Computed values

hexagonal TbRhSb [P63mc] | DFT-r2SCAN (remark: 4f moments left out) | net spin moment: 0.00 μB/atom
BaSrFe4O8 [P-31m] | r2SCAN+U | net spin moment: 0.00 μB/atom
tetragonal Zn2AlNbN4 [I-4] | r2SCANh | net spin moment: 0.00 μB/atom
ScFeH7 [R3m] | DFT-PBE | net spin moment: 0.00 μB/atom